First-principles data

[r²SCAN+rVV10] orthorhombic La2SrTe4 in Imma: hole eff. mass (b direction) = 0.83 m_e, hole effective mass along c = 1.6 m_e, a-axis hole mass mh,a = 2.2 m_e
[r²SCAN+rVV10] monoclinic AsS in C2/m: m* of holes at 25° from the c-axis = 0.37 m_e, effective mass of holes in a direction inclined at 15° to [101] = 0.54 m_e, hole eff. mass (b direction) = 2.0 m_e
[r²SCAN+rVV10] triclinic HgAgI2 in P-1: hole effective mass at 20 degrees from the crystallographic a direction = 0.73 m_e, effective mass of holes in a direction inclined at 4° to [11−1] = 0.99 m_e, effective mass of holes in a direction inclined at 9° to [1−1−1] = 2.9 m_e
[r²SCAN+rVV10] rhombohedral SrK4Cl6 in R-3c: hole effective mass mh* in the (001) plane = 8.8 m_e, hole effective mass along c = 37 m_e
[r²SCAN+rVV10] o-SiP: hole effective mass along c = 0.71 m_e, a-axis hole mass mh,a = 1.5 m_e, hole eff. mass (b direction) = 2.0 m_e
[r²SCAN] hexagonal Cs3B6H12Se4Br in P63mc: hole effective mass mh* in the (001) plane = 30 m_e, hole effective mass along c = 15 m_e
[r²SCAN+rVV10] monoclinic SnI2O6F2 in P21: effective mass of holes in a direction inclined at 2° to [10−1] = 3.0 m_e, hole eff. mass (b direction) = 12 m_e, effective mass of holes in a direction inclined at 10° to [101] = 36 m_e
[r²SCAN+rVV10] monoclinic InBi2Se4Cl in C2/m: hole effective mass at 11 degrees from the crystallographic a direction = 0.38 m_e, hole eff. mass (b direction) = 0.47 m_e, hole effective mass mh* at 11° from the (001) normal = 1.2 m_e
[r²SCAN] orthorhombic TiO2 in Pnma: hole effective mass along c = 1.4 m_e, hole eff. mass (b direction) = 3.0 m_e, a-axis hole mass mh,a = 3.2 m_e [lab value: TiO2 (anatase, I41/amd): hole mass 0.8 m_e, hole mass 0.8 m_e (298 K)]
[r²SCAN+U+rVV10] tetragonal NiFr2Cl4 in I4/mmm: hole effective mass mh* in the (001) plane = 2.8 m_e, hole effective mass along c = 14 m_e
[r²SCAN] monoclinic BeBiF5 in C2/c: effective mass of holes in a direction inclined at 3° to [101] = 0.42 m_e, effective mass of holes in a direction inclined at 2° to [10−1] = 1.2 m_e, hole eff. mass (b direction) = 43 m_e
[r²SCAN+rVV10] rhombohedral Ag2CaSrBr6 in R3: hole effective mass mh* in the (001) plane = 1.5 m_e, hole effective mass along c = 0.97 m_e
[r²SCAN+rVV10] monoclinic BiPbS2Br in P21/m: hole eff. mass (b direction) = 0.49 m_e, m* of holes at 9° from the c-axis = 1.3 m_e, valence-band hole effective mass at an angle of 9° to the reciprocal axis a* = 2.3 m_e
[r²SCAN+U] tetragonal MoCrAlO6 in P42nm: hole effective mass mh* in the (001) plane = 1.7 m_e, hole effective mass along c = 35 m_e
[r²SCAN+rVV10] beta-UO4H2: a-axis hole mass mh,a = 4.0 m_e, hole eff. mass (b direction) = 6.3 m_e, hole effective mass along c = 10 m_e
[r²SCAN] triclinic Ga3InO6 in P-1: hole effective mass mh* at 17° from the (001) normal = 2.4 m_e, hole effective mass at 13° from the normal to the ac plane = 10 m_e, hole effective mass at 13 degrees from the crystallographic a direction = 16 m_e
[r²SCAN+rVV10] SrGaAlTe4 in P4/nbm: hole effective mass mh* in the (001) plane = 0.57 m_e, hole effective mass along c = 0.73 m_e
[r²SCAN+rVV10] triclinic C22H14N8O14 in P-1: hole effective mass at 4° from the b axis = 3.3 m_e, valence-band hole effective mass at an angle of 8° to the reciprocal axis a* = 16 m_e
[r²SCAN+U] tetragonal MoTiCrO6 in P42nm: hole effective mass mh* in the (001) plane = 2.3 m_e, hole effective mass along c = 3.5 m_e
[r²SCAN] Sr2WO5 in Pnma: hole eff. mass (b direction) = 2.5 m_e, a-axis hole mass mh,a = 4.0 m_e, hole effective mass along c = 12 m_e
[r²SCAN+U] trigonal TaFe3Ra3Si2O14 in P321: hole effective mass mh* in the (001) plane = 6.8 m_e, hole effective mass along c = 6.5 m_e
[r²SCAN] monoclinic Zn2CuF6 in P21/c: hole effective mass mh* at 4° from the (001) normal = 38 m_e
[r²SCAN] monoclinic SiP2O7 in P21/c: hole eff. mass (b direction) = 2.8 m_e, valence-band hole effective mass at an angle of 2° to the reciprocal axis a* = 5.7 m_e, m* of holes at 2° from the c-axis = 31 m_e
[r²SCAN] rhombohedral Zn2La3Sb3O14 in R-3m: hole effective mass mh* in the (001) plane = 2.2 m_e, hole effective mass along c = 1.1 m_e